Q: What does the study of a defect in HSE06 (with r2SCAN's lattice and size correction) give for Ta on Hf's site in Cu2BeHfTe4 (space group P-42m)?
A: The Ta's donor level below the conduction-band bottom, by HSE06 is 0.64 eV and the defect's deepest level by HSE06, from the nearer band edge is 0.64 eV.